At the r2SCAN level, ZnCd2Al3Bi3S3 in Cm shows an atomic volume of 28 A^3/atom.